Calculated properties

SrPd3In2 [P6/mmm] | r2SCAN meta-GGA | Pd quadrupolar coupling constant C_Q (absolute value) 90.5 MHz | highest zero-field quadrupole resonance frequency of the Pd nuclei 26.5 MHz | V_zz(In) -13.0 ×10²¹ V/m² | indium electric field gradient (EFG) asymmetry parameter 0.00 | In quadrupolar coupling constant C_Q (absolute value) 243 MHz | highest zero-field quadrupole resonance frequency of the In nuclei 40.5 MHz
Cl₆Fr₂Se [Fm3̄m, #225] | r²SCAN+rVV10 | ΔE_hull 0.0 meV/atom | calculated density 4.41 g cm⁻³ | energy of formation including the spin-orbit interaction -1.416 eV atom⁻¹